Formula, Case, Theory, Remark, Result
hydrogenated amorphous silicon carbonitride (SiCN:H) with 39% H (modelled as Si36N22C28H54), "reaction Si-H + CH3OH → Si-OCH3 + H2 of one molecule with one Si-H bond, at one 1.5 Å bond picked for a low transition state, with the attacked Si bonded to 2 H, 1 N and 1 C, and the leaving H to 1 Si, before the molecule comes", r2SCAN+rVV10, the glass is a bond-switching model, Bader atomic charge Q of the attacked silicon centre 2.79 e; AIM charge on the departing hydrogen atom -0.68 e
hydrogenated amorphous silicon nitride (SiN:H) with 20% H (modelled as Si44N62H26), "reaction Si-H + H2O → Si-OH + H2 of one molecule with one Si-H bond, at one 1.48 Å bond picked as typical, with the attacked Si bonded to H at 1.48, N at 1.74, N at 1.75 and N at 1.78 Å, and the leaving H to 1 Si, at the transition state", r2SCAN+rVV10, the glass is a bond-switching model, Bader atomic charge Q of the attacked silicon centre 3.06 e; AIM charge on the departing hydrogen atom -0.51 e; net Bader charge on the reacting molecule's O -1.32 e; AIM charge on the hydrogen atom being transferred 0.43 e
borophosphosilicate glass with three B and two P to 14 Si (modelled as Si28B6P4O75), "reaction Si-O + H2O → Si-OH + H-O of one molecule with one Si-O bond, at one 1.65 Å bond picked for a low product, with the attacked Si bonded to 4 O, and the leaving O to 1 P and 1 Si at an angle of 137° to the bond, in the product", r2SCAN+rVV10, the glass is a bond-switching model, Bader atomic charge Q of the attacked silicon centre 3.26 e; AIM charge on the departing oxygen atom -1.45 e; net Bader charge on the reacting molecule's O -1.46 e; AIM charge on the hydrogen atom being transferred 0.69 e
a-Si3N4, "reaction Si-N + H2S → Si-SH + H-N of one molecule with one Si-N bond, at one 1.78 Å bond picked for a low transition state, with the attacked Si bonded to 4 N, and the leaving N to 3 Si at angles of 108° and 112° to the bond, in the product", r2SCAN+rVV10, a learned potential made the glass; other bonds change too; the molecule splits at another bond first; the attacked bond doesn't fully break, Bader atomic charge Q of the attacked silicon centre 3.00 e; AIM charge on the departing nitrogen atom -2.02 e; net Bader charge on the reacting molecule's S -0.68 e; AIM charge on the hydrogen atom being transferred 0.46 e
phosphosilicate glass with one P to eight Si (modelled as Si32P4O74), "reaction Si-O + NH3 → Si-NH2 + H-O of one molecule with one Si-O bond, at one 1.63 Å bond picked for a low transition state and for a low product, with the attacked Si bonded to 4 O, and the leaving O to 1 P and 1 Si at an angle of 155° to the bond, before the molecule comes", r2SCAN+rVV10, the glass is a bond-switching model, Bader atomic charge Q of the attacked silicon centre 3.27 e; AIM charge on the departing oxygen atom -1.60 e
a-Si2N2O, "reaction Si-O + HBr → Si-Br + H-O of one molecule with one Si-O bond, at one 1.63 Å bond picked for a low transition state and for a low product, with the attacked Si bonded to 3 O and 1 N, and the leaving O to 2 Si at an angle of 120° to the bond, at the transition state", r2SCAN+rVV10, a learned potential made the glass; the attacked bond doesn't fully break, Bader atomic charge Q of the attacked silicon centre 3.18 e; AIM charge on the departing oxygen atom -1.57 e; net Bader charge on the reacting molecule's Br -0.59 e; AIM charge on the hydrogen atom being transferred 0.57 e
low-k organosilicate glass (SiCOH) with a 2:3 CH3:Si ratio (Si27C18O45H54 supercell), "reaction Si-CH3 + CH3OH → Si-OCH3 + CH4 of one molecule with one Si-CH3 bond, at one 1.83 Å bond picked as typical, with the attacked Si bonded to 3 O and 1 C, and the leaving C to 3 H and 1 Si at angles of 108°, 111° and 113° to the bond, at the transition state", r2SCAN+rVV10, the glass is a bond-switching model, Bader atomic charge Q of the attacked silicon centre 3.20 e; AIM charge on the departing carbon atom -0.65 e; net Bader charge on the reacting molecule's O -1.32 e; AIM charge on the hydrogen atom being transferred 0.46 e
H12Si108 model of a-Si:H with 10% H, "reaction Si-H + H2 → Si-H + H2 of one molecule with one Si-H bond, at one 1.5 Å bond picked for a low transition state, with the attacked Si bonded to 1 H and 3 Si, and the leaving H to 1 Si, before the molecule comes", r2SCAN+rVV10, a learned potential made the glass, Bader atomic charge Q of the attacked silicon centre 0.58 e; AIM charge on the departing hydrogen atom -0.62 e
a-Si4O5N2, "reaction Si-O + NH3 → Si-NH2 + H-O of one molecule with one Si-O bond, at one 1.62 Å bond picked as typical, with the attacked Si bonded to 3 O and 1 N, and the leaving O to 2 Si at an angle of 124° to the bond, with the molecule beside it, before it reacts", r2SCAN+rVV10, a learned potential made the glass, Bader atomic charge Q of the attacked silicon centre 3.24 e; AIM charge on the departing oxygen atom -1.63 e; net Bader charge on the reacting molecule's N -1.18 e; AIM charge on the hydrogen atom being transferred 0.39 e
fluorosilicate glass (SiOF) with 7% F (modelled as Si36F8O68), "reaction Si-O + HCl → Si-Cl + H-O of one molecule with one Si-O bond, at one 1.62 Å bond picked as typical, with the attacked Si bonded to 4 O, and the leaving O to 2 Si at an angle of 142° to the bond, in the product", r2SCAN+rVV10, the glass is a bond-switching model, Bader atomic charge Q of the attacked silicon centre 3.19 e; AIM charge on the departing oxygen atom -1.46 e; net Bader charge on the reacting molecule's Cl -0.74 e; AIM charge on the hydrogen atom being transferred 0.66 e
low-density amorphous SiO2, "reaction Si-O + H2O → Si-OH + H-O of one molecule with one Si-O bond, at one 1.61 Å bond picked as typical, with the attacked Si bonded to 4 O, and the leaving O to 2 Si at an angle of 146° to the bond, at the transition state", r2SCAN+rVV10, the glass is a bond-switching model, Bader atomic charge Q of the attacked silicon centre 3.27 e; AIM charge on the departing oxygen atom -1.56 e; net Bader charge on the reacting molecule's O -1.38 e; AIM charge on the hydrogen atom being transferred 0.68 e
non-crystalline SiOₓ of composition x = 1.5 (Si44O66 cell), "reaction Si-O + HF → Si-F + H-O of one molecule with one Si-O bond, at one 1.66 Å bond picked for a low transition state, with the attacked Si bonded to 3 O and 1 Si, and the leaving O to 2 Si at an angle of 121° to the bond, before the molecule comes", r2SCAN+rVV10, the glass is a bond-switching model, Bader atomic charge Q of the attacked silicon centre 2.34 e; AIM charge on the departing oxygen atom -1.63 e
hydrogenated amorphous silicon carbonitride (SiCN:H) with 21% H (modelled as Si46N32C26H28), "reaction Si-C + H2O → Si-OH + H-C of one molecule with one Si-C bond, at one 1.92 Å bond picked for a low transition state, with the attacked Si bonded to 2 N and 2 C, and the leaving C to 1 H and 3 Si at angles of 84°, 111° and 113° to the bond, before the molecule comes", r2SCAN+rVV10, the glass is a bond-switching model, Bader atomic charge Q of the attacked silicon centre 2.89 e; AIM charge on the departing carbon atom -2.12 e
hydrogenated amorphous silicon carbide (SiC:H) with 42% H (modelled as Si40C44H60), "reaction Si-C + H2 → Si-H + H-C of one molecule with one Si-C bond, at one 1.89 Å bond picked as typical, with the attacked Si bonded to 4 C, and the leaving C to 2 H and 2 Si at angles of 105°, 107° and 115° to the bond, at the transition state", r2SCAN+rVV10, the glass is a bond-switching model; the highest of 2 saddles, Bader atomic charge Q of the attacked silicon centre 2.69 e; AIM charge on the departing carbon atom -1.19 e; q_Bader(attacking H of the molecule) -0.49 e; AIM charge on the hydrogen atom being transferred 0.19 e
amorphous SiBCN containing 8 atomic percent hydrogen (modeled as Si28B24N54C8H10), "reaction Si-N + NH3 → Si-NH2 + H-N of one molecule with one Si-N bond, at one 1.71 Å bond picked for a low transition state, with the attacked Si bonded to 2 N and 1 C, and the leaving N to 3 Si at angles of 112° and 114° to the bond, before the molecule comes", r2SCAN+rVV10, the glass is a bond-switching model, Bader atomic charge Q of the attacked silicon centre 2.78 e; AIM charge on the departing nitrogen atom -2.30 e
organosilicate glass (SiCOH) with one methyl group to each Si (modelled as Si22C22O33H66), "reaction Si-CH3 + HCl → Si-Cl + CH4 of one molecule with one Si-CH3 bond, at one 1.85 Å bond picked for a low transition state, with the attacked Si bonded to 2 O and 2 C, and the leaving C to 3 H and 1 Si at angles of 111°, 111° and 113° to the bond, in the product", r2SCAN+rVV10, the glass is a bond-switching model, Bader atomic charge Q of the attacked silicon centre 3.07 e; net Bader charge on the reacting molecule's Cl -0.77 e
silicon-rich hydrogenated amorphous silicon nitride (SiN:H) with 13% H (modelled as Si52N56H16), "reaction Si-N + H2O → Si-OH + H-N of one molecule with one Si-N bond, at one 1.75 Å bond picked for a low transition state, with the attacked Si bonded to 3 N and 1 Si, and the leaving N to 1 H and 2 Si at angles of 109° and 123° to the bond, before the molecule comes", r2SCAN+rVV10, the glass is a bond-switching model, Bader atomic charge Q of the attacked silicon centre 2.72 e; AIM charge on the departing nitrogen atom -1.97 e
"amorphous SiOC (9 at.% C, no H, modeled as Si42C10O64)", "reaction Si-C + NH3 → Si-NH2 + H-C of one molecule with one Si-C bond, at one 1.97 Å bond picked as typical, with the attacked Si bonded to 3 O and 1 C, and the leaving C to 4 Si at angles of 100°, 110° and 111° to the bond, with the molecule beside it, before it reacts", r2SCAN+rVV10, the glass is a bond-switching model; other bonds change too, Bader atomic charge Q of the attacked silicon centre 3.12 e; AIM charge on the departing carbon atom -2.71 e; net Bader charge on the reacting molecule's N -1.34 e; AIM charge on the hydrogen atom being transferred 0.47 e
amorphous Y2Si2O7, "reaction Si-O + H2O → Si-OH + H-O of one molecule with one Si-O bond, at one 1.62 Å bond picked for a low transition state, with the attacked Si bonded to 4 O, and the leaving O to 1 Si and 2 Y at angles of 94° and 126° to the bond, at the transition state", r2SCAN+rVV10, a learned potential made the glass; other bonds change too; the attacked bond doesn't fully break, Bader atomic charge Q of the attacked silicon centre 3.21 e; AIM charge on the departing oxygen atom -1.49 e; net Bader charge on the reacting molecule's O -1.38 e; AIM charge on the hydrogen atom being transferred 0.66 e
OSG (SiCOH) with one methyl group per three Si atoms (modeled as Si30C10O55H30), "reaction Si-O + NH3 → Si-NH2 + H-O of one molecule with one Si-O bond, at one 1.62 Å bond picked as typical, with the attacked Si bonded to 4 O, and the leaving O to 2 Si at an angle of 137° to the bond, before the molecule comes", r2SCAN+rVV10, the glass is a bond-switching model, Bader atomic charge Q of the attacked silicon centre 3.27 e; AIM charge on the departing oxygen atom -1.63 e